| compound | symmetry | system | method | remark | result | expt. |
|---|---|---|---|---|---|---|
| Al3 C5 Nb3 | P63/mmc, no. 194 | - | DFT-PBEsol | - | density of electronic states g(E) within roughly 0.4 eV on either side of the Fermi level 0.298 states/eV per atom | - |
| ordered CuI0.25Cl0.75 | P-43m, no. 215 | ε_biax = -2% in the (111) plane | optB88-vdW | - | m_h* (harmonic average over directions) 0.681 m₀; E(ε) − E(0) 3.732 meV atom⁻¹; average in-plane stress (σ_xx + σ_yy)/2 (tensile > 0) -1.207 GPa | - |
| Ba2SrSn3O9 | P4/mmm | - | MACE-MPA-0 (machine-learned potential) | - | V/N 14.4 Å³ per atom | - |
| CuI | P3m1 | +2% biaxial strain in the (0001) plane, other dimensions held | PBE+D3(BJ) | - | m_h* (harmonic average over directions) 0.676 m₀; E(ε) − E(0) 5.019 meV atom⁻¹; average in-plane stress (σ_xx + σ_yy)/2 (tensile > 0) 1.532 GPa | unstrained CuI (γ, F-43m): hole mass 1.4 m_e |
| Al1 B1 Ga1 Sb3 | P3m1, no. 156 | - | DFT-PBEsol | - | V/N 25.2 Å³ per atom | - |
| Al2 Cu1 Rh1 | P2/m, no. 10 | using the NiCuAl2 cell parameters | DFT-PBE | - | computed energy band gap 0.00 eV | - |
| Na2SeO | P31m | - | MACE-MPA-0 (machine-learned potential) | - | V/N 20.3 Å³ per atom | - |
| Mo1 O2 | Pnnm, no. 58 | using the MnO2 cell parameters | DFT (LDA) | - | density of electronic states g(E) within roughly 0.2 eV on either side of the Fermi level 0.577 states/eV per atom | - |
| Bi1 S6 Sb3 | - | isolated sheet | LAK | doubtful: it includes the strain energy of another functional's geometry | heat of formation -0.28 eV per atom | - |
| C14 TaCo2 | P63/mmc | spins alternating (11-20) planes | DFT-PBE | - | volumetric mass density 13.10 g/cc; average distance from each atom to its closest neighbor 2.501 Å | TaCo2 (α, MgZn2 type, P63/mmc): density 12.73 g/cm³ (X-ray density, X-ray diffraction) |
| C1 N1 Ta1 V1 | P31m, no. 157 | -1.5% axial strain in the [11-20] direction | DFT-PBEsol | - | V/N 9.8 Å³ per atom | - |
| AgCu2Sn | Pm | - | SevenNet-l3i5 (machine-learned potential) | - | heat of formation 0.03 eV per atom | - |